{"formula": "amorphous InGaZnO4 of low density (5.24 g/cm³)", "case": "O atom (bonded to 2 In and 1 Ga at 1.83 to 2.19 Å), defect-free, quenched sample 4", "xc": "HSE06 on r2SCAN geometries", "remark": "such values missed their lab check; a learned potential made the glass", "NQCC C_Q for ¹⁷O [MHz]": 3.44}
{"formula": "amorphous In-Ga-Zn oxide (In:Ga:Zn = 1:3:2)", "case": "O atom (bonded to 1 In, 1 Ga and 1 Zn at 1.92 to 2.05 Å), defect-free, quenched sample 7", "xc": "DFT-r2SCAN", "remark": "such values missed their lab check; a learned potential made the glass", "NQCC C_Q for ¹⁷O [MHz]": -3.96, "EFG tensor asymmetry": 0.80}